Formula & Symmetry & Case & Theory & Result \\
\hline
Zn$_{3}$Cd$_{2}$S$_{3}$Se$_{2}$ & Imm2 & (010) in-plane biaxial strain of +3%, no out-of-plane cell relaxation & PBEsol & mean in-plane stress σ$_{∥}$ (positive = tensile) 4.018 GPa \\
Ti2TaIr & P42/mmc & - & PET-MAD-S 1.6 (machine-learned potential) & V/N 16.2 Å3/atom \\